Calculations on the complex formed by a Mn atom occupying a Ga lattice site and a Ga monovacancy (Mn_Ga–V_Ga) in wurtzite GaN (space group P6_3mc, no. 186) (charge -3, spin 2, about Cs symmetry, nucleus: Mn with 4 N at 1.83 to 2.07 Å, part of the defect and with the most spin) with HSE06 (remark: transition-metal guests' couplings missed their lab check; may be spin-contaminated; the orbital term is left out, and may be large) yield an isotropic ⁵⁵Mn hyperfine coupling a of -105 MHz and an axial ⁵⁵Mn hyperfine coupling b (A∥ = a + 2b) of -19.1 MHz.

Calculations on a Mn atom occupying a Si lattice site (Mn_Si) in Si2N2O (space group Cmc2_1, no. 36) (charge -2, spin 5/2, about C1 symmetry, nucleus: Mn with 1 O at 1.92 Å and 3 N at 1.99 to 2.02 Å, part of the defect and with the most spin) with r2SCAN on HSE06 geometries (remark: transition-metal guests' couplings missed their lab check; the orbital term is left out, and may be large) yield an isotropic ⁵⁵Mn hyperfine coupling a of -89.4 MHz and an axial ⁵⁵Mn hyperfine coupling b (A∥ = a + 2b) of 1.18 MHz.